Simulation summary

## CH₂CHCHCH₂O* + O* → CH₂CHCHCHO* + OH* step on the (211) surface of Rh
optB88-vdW//rev-vdW-DF2 results
remark: not checked against measurements
reaction energy at infinite separation of the adsorbed species: -0.86 eV

## fragmentation of surface-bound Ru(acac)(CO) into Ru(CO) and acac adsorbates on ruthenium (0001), acac: acetylacetonate
optB88-vdW//rev-vdW-DF2 results
remark: this method puts whole depositions too far uphill
reaction energy at infinite separation of the adsorbed species: 0.30 eV

## amorphous MoO₃, OH coverage 4.1 nm⁻² (native MoOx model), reaction O-H* + MoO2Br2 → O-MoO2Br* + HBr, 1.46 nm² periodic slab model
HSE06-D3(BJ)//r²SCAN+rVV10 results
remark: not checked against measurements; one patch of a glass that a learned potential made
reaction energy to the fully separated products, referenced to the separated reactants: -0.14 eV

## reaction Ru(tmm)(CO)3* → Ru(CH2C(CH)CH2)(CO)3* + H* on Al-terminated RuAl(100), tmm: trimethylenemethane
optB88-vdW//rev-vdW-DF2 results
remark: this method puts whole depositions too far uphill
reaction energy at infinite separation of the adsorbed species: -1.30 eV

## chlorine-passivated (2×1) reconstruction of the silicon (001) surface, outside the reaction site, reaction BH3(g) → BH2* + H* (dissociative adsorption) at the two atoms of one dimer (bare Si and bare Si), 2.36 nm² simulation cell
HSE06-D3(BJ)//r²SCAN+rVV10 with a CCSD(T) cluster correction results
remark: not checked against measurements
overall reaction energy, from the separated reactants to the product: -2.15 eV

## amorphous SiO₂ with 4.1 OH per 100 Å² of surface, reaction O-H* + BuCN → O-(BuCN·H)* (BuCN = pentanenitrile), 1.45 nm² periodic slab model
r²SCAN+rVV10 results
remark: not checked against measurements; one patch of a glass that a learned potential made; the slab has a lower form
energy change of reaction from isolated reactants to adsorbed products: -0.51 eV

## scission of surface-bound MoO(C₂H₄)F₃ into surface-bound MoOF₃ and C₂H₄ on Mo(110)
optB88-vdW//rev-vdW-DF2 results
remark: this method puts whole depositions too far uphill
reaction energy at infinite separation of the adsorbed species: -0.51 eV

## the reaction CH2C(CH)O* → CH2C(C)O* + H* on Pt(111)
rev-vdW-DF2 results
remark: not checked against measurements
reaction energy at infinite separation of the adsorbed species: -0.04 eV

## non-crystalline Si₃N₄ with 4.3 surface NH₂ and 4.3 surface NH per square nanometer, reaction Ru(dmbd)(CO)3 → RuC9H10O3(NH2)* (in which the surface's Si-N bond parts, with what it took from the surface in brackets; Ru(dmbd)(CO)3 = tricarbonyl(2,3-dimethylbutadiene)ruthenium) at a full inhibitor layer of acetic acid (bound by AcOH + NH2* → C2H3O2* + NH3; 4.3 per nm²), less one molecule per cell,, 1.16 nm² periodic slab model
r²SCAN+rVV10 results
remark: not checked against measurements; its edge-sharing tetrahedra may be unusually reactive; one patch of a glass that a learned potential made; the slab has a lower form
energy change of reaction from isolated reactants to adsorbed products: -0.67 eV

## reaction Ta((CH3)3CN)(CH3NCH2)(N(CH3)2)2* → Ta((CH3)3CN)(N(CH3)2)2* + CH3NCH2* on N-terminated ε-TaN(10-11)
r²SCAN+rVV10//rev-vdW-DF2 results
remark: this method puts whole depositions too far uphill
reaction energy at infinite separation of the adsorbed species: -2.34 eV

## clean Cu(111), reaction SiH2I2 → SiHI2* + H* at a full inhibitor layer of butanethiol (bound by BuSH → C4H9S* + ½ H2; 6.1 per nm²), 1.48 nm² periodic slab model
rev-vdW-DF2//r²SCAN+rVV10 results
remark: not checked against measurements; other bonds change too; the inhibitors move aside, over an unknown barrier
energy change of reaction from isolated reactants to adsorbed products: 1.84 eV

## the reaction CHCC* → CH* + C2* on W(110)
RPBE//rev-vdW-DF2 results
remark: not checked against measurements
reaction energy at infinite separation of the adsorbed species: -1.31 eV

## the reaction SiHCH3* → SiCH3* + H* on Si-terminated NiSi2(111)
optB88-vdW//rev-vdW-DF2 results
remark: not checked against measurements
reaction energy at infinite separation of the adsorbed species: -0.06 eV

## CHNH* → HCN* + H* on Si/Ti-terminated Ti₅Si₃(0001)
optB88-vdW//rev-vdW-DF2 results
remark: not checked against measurements; the program warned about an electronic state; its magnetic state may differ from rev-vdW-DF2's
reaction energy at infinite separation of the adsorbed species: -1.70 eV

## reaction Ir(acac)* → Ir(CH3C(O)CC(CH3)O)* + H* on Ir(111), acac: acetylacetonate
r²SCAN+rVV10//rev-vdW-DF2 results
remark: this method puts whole depositions too far uphill
reaction energy at infinite separation of the adsorbed species: -0.25 eV

## SiHN(CH₃)₂* dissociation to N(CH₃)₂* + SiH* on Mo₅Si₃(110)-Si
RPBE//rev-vdW-DF2 results
remark: not checked against measurements
reaction energy at infinite separation of the adsorbed species: 0.06 eV

## CHCHCHC* → CHCHC* + CH* on Ru/Si-terminated RuSi(110) with the CsCl structure
r²SCAN+rVV10//rev-vdW-DF2 results
remark: not checked against measurements
reaction energy at infinite separation of the adsorbed species: 0.36 eV

## the reaction Mo(NH3)F5* → Mo(NH2)F5* + H* on Mo/N-terminated β-Mo2N(001)
rev-vdW-DF2 results
remark: this method puts whole depositions too far uphill
reaction energy at infinite separation of the adsorbed species: 0.03 eV